Crystal  Symmetry  Case  Theory  Remark  Result
Ag4CuAu3As4  I-42m, #121  -  r²SCAN  without LO-TO splitting  top zone-centre optical mode 194 cm⁻¹
VTi2S3Se3  P3m1, #156  -  GGA-PBEsol  -  calculated energy gap 0.00 eV
TiIrGe  P-6m2, #187  uniaxially strained by +1.5% along [0001]  r²SCAN+SOC  -  D(E) averaged from about 0.2 eV below to about 0.2 eV above EF 0.692 states/eV per atom; average Fermi velocity 3.940 10⁵ m/s; elastic strain energy 3.337 meV atom⁻¹; σ (uniaxial, tension positive) 4.556 GPa
ordered Ga0.25Al0.25In0.5Sb0.25As0.75  Pmm2, #25  -  HSE  -  mean atomic volume 27.0 Å^3/atom
NiAg3  Pmmm, #47  -  EAM (force field)  doubtful: it relaxed to a cell whose proportions differ from the given one's by over 8%  mean atomic volume 15.9 Å^3/atom
Rb2CaCl2I2  I4/mmm, #139  pressure: 3 GPa  r²SCAN  -  calculated energy gap 4.69 eV
Nb3Se2Te4  P3m1, #156  pressure: 1 GPa  rev-vdW-DF2  -  D(E) averaged from about 0.2 eV below to about 0.2 eV above EF 1.031 states/eV per atom
Tl3InP2As2  C2, #5  -  HSE  -  mean atomic volume 28.4 Å^3/atom